hydrogenated amorphous silicon carbide (SiC:H) with 42% H (modelled as Si40C44H60), one triplet O2 molecule, at one cell's bottleneck, centred 1.3 Å from the nearest atom of the undisturbed glass, closest contact O to H 2.06 Å, at the transition state
functional: r2SCAN+rVV10
remark: the glass is a bond-switching model; the search can miss sites where the gas takes an electron or reacts
highest harmonic vibrational wavenumber of the guest in the rigid glass: 1600 cm-1
2nd highest harmonic frequency from the guest-only partial Hessian: 230 cm-1
guest harm. vib. freq. (3rd highest, glass fixed): 200 cm-1
4th highest harmonic frequency of the guest (host atoms fixed): 160 cm-1
5th highest harmonic frequency of the guest (host atoms fixed): 120 cm-1

RuCl2(CO)3* + H* → RuCl(CO)3* + HCl* step on the (0001) surface of Ru
functional: r2SCAN+rVV10//rev-vdW-DF2
remark: this method puts whole depositions too far uphill
energy change of the surface reaction, each species adsorbed on its own: 1.15 eV

non-crystalline InGaZnO4 formed by cooling at 3 kelvin per picosecond, O atom (bonded to 2 Ga and 2 Zn at 1.88 to 2.01 Å), defect-free, melt-quenched sample 8
functional: r2SCAN
remark: such values missed their lab check; a learned potential made the glass
¹⁷O NMR quadrupolar coupling parameter C_Q: 2.84 MHz
electric field gradient asymmetry parameter: 0.77

gas-phase dissociative ionization e⁻ + SiCl3(NEtMe) → SiCl3 + NEtMe⁺ (rearranged) + 2 e⁻
functional: ωB97M-V//ωB97X-D3(BJ)
remark: not checked against measurements
thermodynamic threshold energy at 0 K: 9.39 eV

*SiH3 → *SiH2 + *H over Cu(111)
functional: r2SCAN+rVV10//rev-vdW-DF2
remark: not checked against measurements
energy change of the surface reaction, each species adsorbed on its own: -0.04 eV

dried amorphous SiO2, with strained, exposed Si and 1.4 free OH per nm², C atom (bonded to 3 H, and to Si of the surface) of intact adsorbed AlMe3, coverage 0.69 per nm²
functional: r2SCAN+rVV10
remark: one small patch, and a learned potential made the glass; the surface is metastable, as it has a lower form; partly dissociated, with a bond stretched by over 18%; at best metastable, as a reacted form is lower
min. C-H bond distance: 1.09 Å
distance from C to its farthest bonded H neighbor: 1.10 Å
adsorbate–substrate bond distance d(C–Si): 1.91 Å
vertical position with respect to the top non-H surface atom prior to adsorption: 0.7 Å

amorphous In-Ga-Zn-O (In:Ga:Zn = 2:1:2), Ga atom (bonded to 4 O at 1.82 to 1.90 Å), defect-free, melt-quenched sample 3
functional: LAK on r2SCAN geometries
remark: such values missed their lab check; a learned potential made the glass
gallium-71 quadrupolar coupling C_Q: -11.7 MHz

cubic nickel disilicide (space group Fm-3m), isolated [100] wire in vacuum, 0.86 nm in diameter,, wire stoichiometry Ni8Si16, 24 atoms in the 1D unit cell
functional: r2SCAN
remark: magnetic here, unlike the bulk, perhaps spuriously; another spin state competes
density of states at the Fermi level: 0.421 states/(eV atom)

gas-phase dissociation HfCl(OMe)3⁺ → HfCl(OMe)2 + OCH3⁺ (rearranged)
functional: ωB97M-V//ωB97X-D3(BJ)
remark: not checked against measurements
dissociation energy D_0: 2.75 eV

isolated system of one neutral silver atom and one neutral platinum atom, lowest potential curve found, separated-atom asymptote set to zero
functional: scalar-relativistic LDA
remark: not checked against measurements
interatomic potential at 0.4 Å: 8123.9 eV
interatomic potential at 0.45 Å: 5635.1 eV
interatomic potential at 0.5 Å: 4026.1 eV
interatomic potential at 0.6 Å: 2205.0 eV
interatomic potential at 0.7 Å: 1262.8 eV
interatomic potential at 0.8 Å: 736.4 eV

Co(0001) surface reaction Cp + O → cyclo[CCHCHCHCH] + OH (all species adsorbed)
functional: harmonic transition-state theory on r2SCAN+rVV10//rev-vdW-DF2
remark: the same calculation in rev-vdW-DF2 missed its lab check on barriers
lg(k_f/s⁻¹) at 200 °C, site-normalised, unit coverages: 1.5
lg(k_f/s⁻¹) at 300 °C, site-normalised, unit coverages: 3.5
lg(k_f/s⁻¹) at 400 °C, site-normalised, unit coverages: 5.0
log10 of the reverse rate constant in s⁻¹ at 300 °C, per site at unit coverages: 10.0

CaSi (space group Cmcm), 0.2 at.% excess Ca
functional: RPBE + transition-state theory with r2SCAN vibrations
remark: the same calculation in r2SCAN missed its lab check on diffusion in compounds; a lower path may exist
Arrhenius activation energy of the c-axis mass-transport diffusion coefficient of Ca (not the tracer coefficient) at 300 °C: 1.29 eV
log₁₀(D_c / cm² s⁻¹) for net Ca transport at 100 °C (non-tracer): -25.9
log₁₀(D_c / cm² s⁻¹) for net Ca transport at 300 °C (non-tracer): -19.7
log₁₀(D_c / cm² s⁻¹) for net Ca transport at 400 °C (non-tracer): -18.0